Calculated properties

Within B3LYP-D4/C-PCM with no outer waters, the uncharged aqueous species [MoO(C₆H₅O₇)(H₂O)₂] (distorted octahedral, doublet, ligand bound by 1 alcohol O and 2 carboxyl O, protonated at carboxyl O; ligand, in any protonation state: citrate) is found to have a highest vibrational wavenumber in the harmonic approximation of 3786 cm-1.
Within LDA on r²SCAN+rVV10 geometries, a free-standing wurtzite (P6_3mc) AlN(0001) slab with 7 cation layers (2×2 surface cell, positive face with 3 OH⁻ added, negative face with 3 H⁺ added, 1 Ga replacing Al per 33 Å² cell, located in the middle layers) (remark: not checked against measurements) is found to have a solution energy (taking up wurtzite GaN and giving off wurtzite AlN) of 0.008 eV per Ga.
Within HISS, Ge dangling bond back-bonded to three Ge atoms, plus added SH, near the HfO₂/Ge(001) interface (at a depth of 0.6 Å in Ge, measured from interface 2 between its lower (001) face and HfO₂) (remark: one site in one model; the site was built around H, so may be tight; a lower structure may be missing; the passivant also bonds to other atoms; includes a wider rearrangement of the stack; a nearby site is lower; a lower state of another sort isn't counted; its depth differs with its charge; not checked against measurements) is found to have a binding energy of SH at the defect relative to a free SH radical (positive if bound), same charge 0 before and after of 3.24 eV, a binding energy of SH (positive for bound) referenced to the free SH radical, E_F at the valence-band maximum of Ge of 3.24 eV, an E_b (>0 bound, free SH radical reference) at midgap E_F of Ge of 3.03 eV and a passivation energy relative to a free SH radical (positive for binding), E_F at the conduction-band edge of Ge of 2.56 eV.
Within PBEsol, the band of the Si-O stretch of O bonded to Hf and Si (mixed with the Hf-O stretch of O bonded to Hf and Si; one mode per cell) at the reacting site before the step O-HfCl3* + glycol → O-HfCl2(OCH2CH2OH)* + HCl (earlier: HfCl4 binds at O-H and loses Cl as HCl) on hydroxylated α-cristobalite SiO₂(101) (single silanols, 4.9 OH/nm²) (1.6 nm² per periodic cell) (remark: not checked against measurements) is found to have an absolute IR intensity A per cell (E-field perpendicular to the surface) of 390 km/mol.
Within r²SCAN on r²SCAN+rVV10 geometries, a surface Si atom (bonded to 3 Si, and to N of the adsorbate; 1.4 Å below the adsorbate-free surface's top heavy atom) beside reacted Ta(NMe2)5 (split into C8H24FN4Ta (with F from the slab, with no bond to the surface) and C2H6N (on Si)) on Si(100)-(2×1), with one F on each dimer atom (coverage 0.85 per nm²) (remark: other products may be lower) is found to have a ground-state partial charge on Si from Bader analysis of 1.06 e.
Within HSE06, the Bi_Pb defect in rock salt PbSe (Fm-3m) (remark: a further charge may be stable; this method missed its lab check) is found to have an upper limit of the stable charge-state range of 1 e and a minimum stable charge q_min of 0.00 e.
The Ta_Sn-N_O associate in tetragonal rutile SnO₂ (most favourable atomic arrangement for each defect charge) was studied in DD-r²SCAN (remark: not checked against measurements), where its minimum principal component of the elastic dipole tensor for q = 0 (positive = expansive) equals -1.2 eV, its P_2 (q = 0), elastic dipole tensor eigenvalue with P_1 ≤ P_2 ≤ P_3 (positive for expansion) equals -0.5 eV and its largest principal value of the elastic dipole tensor in charge state 0 (positive for lattice expansion) equals 2.4 eV.
ZnO, layered hexagonal, buckling suppressed by constraint, Ca dopant on 25% of cation sites (on a wurtzite-phase (0001) template at +2% epitaxial strain, single quasirandom Zn₃₆Ca₁₂O₄₈ supercell) was studied in r2SCAN (remark: not checked against measurements), where its a lattice parameter equals 3.446 Å and its lattice constant c equals 4.752 Å.
the reaction Rh(acac)(cod)* → Rh(acac)* + cod* on Rh(111) precovered with 15.9 Zn per nm² (1.57 nm² cell, acac: acetylacetonate, cod: 1,5-cyclooctadiene) was studied in optB88-vdW//rev-vdW-DF2 (remark: the same calculation in rev-vdW-DF2 missed its lab check on clean surfaces' barriers; only an estimate, as no saddle converged), where its reaction barrier measured from the adsorbed reactant equals 1.36 eV and its saddle-point energy with respect to the gaseous reactant equals 0.28 eV.
Within r²SCAN+rVV10//rev-vdW-DF2, the reaction Ni(CH2CHCH2)(Cp)* → Ni(CH2CCH2)(Cp)* + H* on Ni-terminated δ-Ni2Si(100) (axes b < a < c) precovered with 2.9 N(CH3)2 per nm² (slab cell with a surface area of 1.05 nm²) (remark: the same calculation in rev-vdW-DF2 missed its lab check on clean surfaces' barriers; the layer rearranges into a higher form than its reference, and a lower one may exist; it binds differently on the clean surface) is found to have a ΔE_TS relative to the clean surface (gas-phase reference for both) of 1.48 eV.
Within HSE06, the Se_As-N_As associate in zinc blende GaAs (F-43m) (charge 0, spin 1/2, about Cs symmetry, nucleus: Ga with 1 N at 2.07 Å and 3 As at 2.49 to 2.50 Å, 3.29 Å from the atom with the most spin) (remark: this charge is never the stable one; the cell is far too small for this state; rough, as it's sensitive to the k-mesh; the isotropic part lacks core polarization) is found to have a principal value of A(⁶⁹Ga) closest to zero of 152 MHz, a ⁶⁹Ga A-tensor eigenvalue of intermediate magnitude of 152 MHz and a ⁶⁹Ga principal hyperfine coupling constant (largest in magnitude) of 167 MHz.
The Auᵢ defect in α-Ga₂O₃ was studied in r²SCAN with HSE06 band edges (remark: a lower state may be missing; spin-orbit coupling matters here, and is left out; a charge may not be stable; less sure for a partly filled d or f shell; the host's gap may be too narrow), where its E(+/-) - E_VBM equals 4.29 eV and its E_CBM - E(+/-) equals 0.35 eV.
Within optB88-vdW//rev-vdW-DF2, the reaction Ru(chd)(CO)3(g) + 1/3 O3(g) → Ru(s) + C6H6(g) + 3 CO(g) + H2O(g) (chd: 1,3-cyclohexadiene) (remark: this method missed its lab check, putting depositions too far uphill) is found to have a ΔE_el for the reaction of -0.36 eV, a ΔG_rxn (200 °C, each gas at 1 bar) of -3.09 eV, a ΔG_rxn (300 °C, each gas at 1 bar) of -3.61 eV and a ΔG_rxn (400 °C, each gas at 1 bar) of -4.13 eV.
The Mo_In-Al_In associate in c-In₂O₃ (charge +2, spin 1/2, on the In site with 6 O at a mean 2.18 Å and the In site with 6 O at a mean 2.19 Å, about C1 symmetry, nucleus: In with 6 O at 2.11 to 2.28 Å, 3.38 Å from the atom with the most spin) was studied in r²SCAN on HSE06 geometries (remark: the isotropic part lacks core polarization), where its ¹¹⁵In isotropic hyperfine constant equals 298 MHz and its ¹¹⁵In anisotropic HF coupling A_aniso (A∥ = A_iso + 2A_aniso) equals 5.36 MHz.
Within HSE06, a Si vacancy near the interface of Si2N2O on Si(001) (3.5 Å into the Si from interface 1, at a site bonded to 4 Si) (remark: one site in one model; a broken-symmetry spin state; this method missed its lab check) is found to have a Fermi-contact term A_iso for Si-29, atom of highest spin density, q = -1 of 246.9 MHz.
The etch step (*Ge)2(*SiF)GeF → the surface without it + GeF2(g) (GeF2 leaving, with its neighbour's F; once the site has reacted with 1 F2) on bare Si₀.₅Ge₀.₅(100) with buckled dimers (p(2×2)) (A_cell = 1.22 nm²) was studied in RPBE//r²SCAN+rVV10 (remark: r2SCAN+rVV10 missed its lab check on barriers; for the first to leave a perfect terrace; it's only for a move to another site; one random arrangement of the alloy; other bonds change too; the saddle covers only part of the step; the saddle may be that of another motion), where its forward barrier height ΔE‡ equals 3.16 eV, its ΔE‡_rev (from an intermediate) equals 0.66 eV and its overall energy barrier (largest increase from any state to a subsequent one, including desorption) equals 3.37 eV.
Within transition-state theory on r²SCAN+rVV10, an isolated C adatom on Al(100) (remark: this method missed its lab check on barriers; the prefactor is assumed, and may be tenfold off) is found to have a per-path rate constant for hopping in the lowest-barrier direction at 25 °C of 0.0020 s⁻¹, a per-path rate constant for hopping in the lowest-barrier direction at 100 °C of 3.3 s⁻¹, a per-path rate constant for hopping in the lowest-barrier direction at 250 °C of 16000 s⁻¹ and a per-path rate constant for hopping in the lowest-barrier direction at 400 °C of 1.9e+06 s⁻¹.
Cleavage through a sheet of interstitial H in the (111) plane of CoSi2 (Fm-3m) (fluorite-type structure, 2.05 H per nm² or 1 per 4 primitive cells of the plane, neutral cell, cut between atomic planes 1.53 Å apart, with Si outermost on both sides) was studied in PBEsol on rescaled r²SCAN geometries (remark: not checked against measurements), where its segregation energy per H atom from the bulk to the relaxed fracture surface (negative for an embrittler) equals -1.20 eV, its change in relaxed work of separation ΔW_sep/W_sep,0 relative to the pure crystal equals -11.5 % and its relaxed cleavage energy (sum over both faces) equals 3.03 J/m^2.
Within RPBE + transition-state theory with a kT/h prefactor, a Si dangling bond (backed by two Si and one Ge, a model of the Pb1 centre) near the interface of SiO₂/Si₀.₇₅Ge₀.₂₅(001) strained to Si (1.0 Å into the Si0.75Ge0.25 from interface 1, total charge 0, reaction: Si-H → bare Si + H on a nearby anion) (remark: one path at one site in one model; the same calculation in HSE06 missed its lab check) is found to have a log10 of the ZPE-corrected forward rate constant in s⁻¹ at 125 °C of -20.6, a log10 of the ZPE-corrected forward rate constant in s⁻¹ at 400 °C of -6.7, a log10(k_reverse [s⁻¹]) at 125 °C, incl. ZPE of 9.0 and a log10(k_reverse [s⁻¹]) at 400 °C, incl. ZPE of 10.8.
Within HSE06, monoclinic ZrO2 (P21/c) is found to have a distance from Zr to each of its 3rd to 5th closest O neighbors of 2.15 Å and a Zr–O bond-stretching force constant k (3rd–5th closest O atoms) of 3.3 eV/Å².
The reaction Si-O + CH3OH → Si-OCH3 + H-O of one molecule with one Si-O bond in a-HfSiO₄ (local environment of one typical 1.63 Å bond: 4 O around the attacked Si, 1 Si and 1 Hf around the departing O, with a 137° bond angle at the latter) was studied in r²SCAN+rVV10 (remark: this method missed its lab check on reaction energies; a learned potential made the glass; other bonds change too; the search is unsure in glasses with a metal; the attacked bond doesn't fully break), where its reaction free energy ΔG (T = 25 °C, p = 1 bar for each gas) equals 1.49 eV, its reaction free energy ΔG (T = 400 °C, p = 1 bar for each gas) equals 2.30 eV and its reaction free energy ΔG (T = 900 °C, p = 1 bar for each gas) equals 3.36 eV.
Within LDA, PtSSe on ZrS₂ with the Se plane at the interface (Se-Pt-S upward), midway between AbC AbC and AbC BcA stacking (bottom-up stacking notation, uppercase anions, strained into a commensurate 1×1 cell) (remark: not checked against measurements) is found to have a relative stacking energy (AbC AbC taken as zero) of 39.31 meV per unit cell, an interlayer spacing d (between the facing atomic planes) of 2.947 Å and an electrostatic potential step Δφ across the slab (vacuum above minus below) of -520.4 mV.
A Cl atom (in Cl2HOTi; bonded to Ti; one of 2 alike) of the adsorbed product of the step O-TiCl3* + H2O → O-TiCl2(OH)* + HCl (earlier: TiCl4 binds at O-H and loses Cl as HCl) on amorphous InGaZnO4 with 6.9 OH per nm² (coverage 0.86 per nm²) was studied in HSE06 ΔSCF on r²SCAN+rVV10 geometries (remark: its lab check passed, but had no case like this; one small patch, and a learned potential made the glass; the surface is metastable, as it has a lower form; the product may have lower forms), where its E_B(Cl 2p3/2) (adsorbate-free surface E_vac = 0, calibrated to one experimental line) equals 203.55 eV.
Within r2SCAN, an O atom (neighbours Ga at 1.89 Å (which has 4 O), Zn at 1.97 Å (3 O), Zn at 2.06 Å (4 O), Zn at 2.28 Å (5 O); 2.22 Å from the defect) at an O vacancy (charge +2; the missing O was bonded to 4 Zn; nearest metals Zn at 2.1 Å, Zn at 2.4 Å, Zn at 2.6 Å, Zn at 3.0 Å and Ga at 3.2 Å) in amorphous Ga-Zn mixed oxide with a molar Ga-to-Zn ratio of 1:5 (remark: not checked against measurements; a learned potential made the glass; includes a lasting rearrangement of the glass; without the cell's charged background, about 0.2 eV higher per unit of positive charge; with the core hole its sign may differ) is found to have an O 1s binding energy shift in the initial-state approximation, relative to the O mean in the pristine film of 0.97 eV and an initial-state O 1s core-level binding energy shift relative to the same atom in the defect-free structure of 0.83 eV.
Within optB88-vdW//rev-vdW-DF2, Al(C₂H₅)₃* → Al(C₂H₅)₂* + C₂H₅* on the (110) face of IrAl, Al/Ir-terminated, with 2.9 CH₂CHCH₂ nm⁻² preadsorbed (slab cell with a surface area of 1.02 nm²) (remark: the same calculation in rev-vdW-DF2 missed its lab check on clean surfaces' barriers; the barrier may be too high, as the path starts above the reactants' lowest state; the layer rearranges into a higher form than its reference, and a lower one may exist; no saddle was found on the path) is found to have an energy of the highest point on the proposed path relative to the gas-phase reactant of 0.11 eV.
Within HSE06 on r²SCAN+rVV10 geometries, layered hexagonal (held flat) AlN with Hf on 6.25% of the cation sites and compensating vacancies on 2.08% of the cation sites (clamped to the wurtzite phase's (0001) plane at +2% biaxial strain, one quasi-random Al44Hf3N48 cell) (remark: not checked against measurements) is found to have a valence-band edge referenced to that of the wurtzite film, with anion-site alignment of 0.14 eV and a lowest unoccupied level with respect to that of the wurtzite film, using the anions for alignment of 0.31 eV.
Within r²SCAN+rVV10, the surface of amorphous Al₂O₃, initially clean, with HCl adsorbed at an areal density of 14.4 nm⁻² (1.11 nm² slab cell) (remark: a rebuilt layer, which a real surface needn't reach; from a provisional projection; one patch of a glass that a learned potential made) is found to have a mean ICOHP in the unmodified structure for the back bonds to O that remain intact when surface Al binds 3 added Cl and is lifted of -6.80 eV and an avg. intact Al-O back-bond ICOHP (after modification, lifted surface Al bonded to 3 added Cl) of -4.78 eV.
Within r2SCAN, the C_O defect in orthorhombic HfO₂ (Pca2₁) (O site surrounded by 4 Hf atoms averaging 2.18 Å away, m_tot(q = +6) = 0 μB, m_tot(q = +5) = 1 μB, q = +6 not in its ground-state configuration) (remark: it has rearranged away from the named sites; one charge is never the lowest (negative U); an unsure charge correction; a lower structure may be missing; such energies were too low in their lab check) is found to have an E_em^vert (e⁻ capture, initial q = +6) of 1.91 eV and an E_abs for hole photoemission to the valence band from q = +6 (vertical) of 3.03 eV.
the reaction cyclo[CCHCHCHCH]* → cyclo[CCCHCHCH]* + H* on Si/Ti-terminated C54-TiSi2(131) (axes a < b < c) was studied in harmonic transition-state theory on rev-vdW-DF2 (remark: this method missed its lab check on barriers), where its log10 of the forward rate constant in s⁻¹ at 200 °C equals 4.8, its log10 of the forward rate constant in s⁻¹ at 300 °C equals 6.3, its log10 of the forward rate constant in s⁻¹ at 400 °C equals 7.3 and its log10 k_b (s⁻¹ per site, unit coverages) at 300 °C equals 5.7.
HF + Al(OH)₂(NHAlF(OH)(H₂O))(H₂O) → Al(OH)₂(NH₂)(H₂O) + AlF₂(OH)(H₂O) in aqueous solution (purely implicit solvation in pure water, undissociated molecules at 1 M) was studied in ωB97M-V/C-PCM//B3LYP-D4 (remark: checked against only a few measurements), where its reaction free energy at 25 °C equals -79.8 kJ/mol.
A Br atom (bonded to Hf, and to Co of the surface; one of 2 alike) of intact adsorbed HfBr4 on bare Co(0001) (coverage 1.19 per nm²) was studied in r²SCAN+rVV10, where its interatomic distance between bonded Br and Hf atoms equals 2.62 Å, its adsorbate–surface Br–Co bond length equals 2.63 Å and its height above the topmost non-hydrogen atom of the adsorbate-free surface equals 2.8 Å.
the reaction Si3H8* → SiH3SiH2SiH2* + H* on Si-terminated TaSi2(10-12) precovered with 7.9 CH3 per nm² (1.53 nm² cell) was studied in RPBE//rev-vdW-DF2 (remark: not checked against measurements; the surface itself rearranges; the layer rearranges into a lower form than its reference; an adsorbed state may be short-lived; it may split as it lands; the layer rearranges into a higher form than its reference, and a lower one may exist; the layer has a lower arrangement that the search missed), where its ΔE_rxn (species adsorbed separately) equals 0.43 eV.